the reaction 1/3 [CuI]3(g) → Cu(s) + 1/2 I2(g) by CCSD(T) with measured sublimation enthalpies => reaction enthalpy at 298 K 0.59 eV
the reaction RuCp2(g) + 3 Al(C2H5)3(g) → RuAl(s) + 2 AlCp(g) + 6 C2H4(g) + 3 C2H6(g) + 3/2 H2(g) by CCSD(T) with measured sublimation enthalpies and rev-vdW-DF2's formation energy of the solid => reaction enthalpy at 298 K 3.23 eV
the reaction 7 Al(CH3CH(CH2)CH3)3(g) + 2 Ni(acac)2(g) → Ni2Al3(s) + 4 Al(CH3CH(CH2)CH3)2(acac)(g) + 13 CH3C(CH2)CH3(g) + 13/2 H2(g), acac: acetylacetonate by ωB97M(2) with measured sublimation enthalpies and rev-vdW-DF2's formation energy of the solid (remark: the same calculation in ωB97M-V missed its lab check) => reaction enthalpy at 298 K -2.64 eV
the reaction NiCp2(g) + SiH2I2(g) → NiSi(s) + 2 CpH(g) + I2(g) by CCSD(T) with measured sublimation enthalpies and rev-vdW-DF2's formation energy of the solid => reaction enthalpy at 298 K 0.07 eV
reaction 5 Mo(N(CH3)2)4(g) + Si3H8(g) → Mo5Si3(s) + 14 HN(CH3)2(g) + 6 CH3NCH2(g) by CCSD(T) with measured sublimation enthalpies and rev-vdW-DF2's formation energy of the solid => reaction enthalpy at 298 K -8.56 eV
reaction NiCp(NO)(g) + 3/2 chd(g) → Ni(s) + 3/2 C6H6(g) + CpH(g) + 1/2 N2(g) + H2O(g), chd: 1,3-cyclohexadiene by ωB97M(2) with measured sublimation enthalpies (remark: the same calculation in ωB97M-V missed its lab check) => reaction enthalpy at 298 K -2.53 eV
reaction 1/2 [RhCl(PF3)2]2(g) + 1/6 B2H6(g) → Rh(s) + 1/3 BCl3(g) + 2 PF3(g) + 1/2 H2(g) by ωB97M(2) with measured sublimation enthalpies (remark: the same calculation in ωB97M-V missed its lab check) => reaction enthalpy at 298 K 0.71 eV
the reaction W(C6H6)2(g) + 3 NH3(g) → W(s) + 9/2 C2H4(g) + 3 HCN(g) by CCSD(T) with measured sublimation enthalpies => reaction enthalpy at 298 K 3.88 eV
reaction 31 Ni(EtCp)2(g) + 12 SiHCl3(g) + 167 H2(g) → Ni31Si12(s) + 217 C2H4(g) + 36 HCl(g) by ωB97M(2) with measured sublimation enthalpies and rev-vdW-DF2's formation energy of the solid (remark: the same calculation in ωB97M-V missed its lab check) => reaction enthalpy at 298 K 82.94 eV
the reaction Cu(hfac)2(g) + Al(CH3)3(g) → CuAl(s) + 7/4 Hhfac(g) + 3/4 CH3CCH(g) + 3/2 CH3F(g) + 1/2 CO(g), Hhfac: hexafluoroacetylacetone (enol), hfac: hexafluoroacetylacetonate by ωB97M(2) with measured sublimation enthalpies and rev-vdW-DF2's formation energy of the solid (remark: the same calculation in ωB97M-V missed its lab check) => reaction enthalpy at 298 K 0.84 eV
reaction Ru(acac)2(CO)2(g) + 6 AlH3(N(CH3)3)(g) → RuAl6(s) + 2 CH3CCC(CH3)O(g) + 6 N(CH3)3(g) + 2 CO(g) + 8 H2(g) + 2 H2O(g), acac: acetylacetonate by ωB97M(2) with measured sublimation enthalpies and rev-vdW-DF2's formation energy of the solid (remark: the same calculation in ωB97M-V missed its lab check) => reaction enthalpy at 298 K 3.93 eV
the reaction 5 Ti(CH3)2Cp2(g) + 3 SiH3CH3(g) → Ti5Si3(s) + 10 CpH(g) + 13/2 C2H4(g) + 6 H2(g) by CCSD(T) with measured sublimation enthalpies and rev-vdW-DF2's formation energy of the solid => reaction enthalpy at 298 K 10.08 eV